Computed values

According to MACE-MPA-0 (machine-learned potential), NiAg8 in I4/mmm has a lowest Γ-point phonon frequency excluding acoustic modes (imaginary reported as negative) of 75.24 1/cm.
According to PBEsol, TaNi4Al3 in P4/mmm has a lowest Γ-point phonon frequency excluding acoustic modes (imaginary reported as negative) of 93.82 1/cm.
According to MACE-MPA-0 (machine-learned potential), LiHfRhSn in F-43m has a lowest Γ-point phonon frequency excluding acoustic modes (imaginary reported as negative) of 154.8 1/cm.
At the PET-MAD-S 1.6 (machine-learned potential) level, LiTePSe in R3m shows a lowest Γ-point phonon frequency excluding acoustic modes (imaginary reported as negative) of -114.6 1/cm.